DFT results

Cs2HgPb (No. 121)
functional: r2SCAN+rVV10
theoretical density: 5.45 g/cm3
formation energy with respect to competing phases: 118 meV atom⁻¹
atomisation energy per atom: 1.56 eV per atom
D(E_F): 0.35 per eV per atom

MgSn2F6 (C2/c)
functional: DFT (r2SCAN)
theoretical density: 3.43 g/cm3
formation energy with respect to competing phases: 31 meV atom⁻¹
atomisation energy per atom: 4.35 eV per atom

Cr3IrO7F (Amm2)
functional: DFT (r2SCAN)
theoretical density: 6.64 g/cm3
formation energy with respect to competing phases: -4 meV atom⁻¹
atomisation energy per atom: 5.22 eV per atom
D(E_F): 0.17 per eV per atom

Nb2VC2 (R-3m)
functional: DFT (r2SCAN)
theoretical density: 7.20 g/cm3
formation energy with respect to competing phases: 84 meV atom⁻¹
atomisation energy per atom: 7.11 eV per atom
D(E_F): 0.38 per eV per atom

CsFe2F6 (Imma)
functional: r2SCAN+U
theoretical density: 4.11 g/cm3
formation energy with respect to competing phases: -19 meV atom⁻¹

Tb3Ni3Ga2 (No. 63)
functional: DFT-PBE
theoretical density: 8.68 g/cm3
formation energy with respect to competing phases: 39 meV atom⁻¹
D(E_F): 0.83 per eV per atom

Sc2OsTl (No. 225)
functional: DFT (r2SCAN)
theoretical density: 10.52 g/cm3
atomisation energy per atom: 4.87 eV per atom
D(E_F): 0.516 per eV per atom

Ti5GeTe2 (I4/mcm)
functional: DFT (r2SCAN)
theoretical density: 6.75 g/cm3
formation energy with respect to competing phases: 52 meV atom⁻¹
atomisation energy per atom: 4.61 eV per atom
D(E_F): 0.76 per eV per atom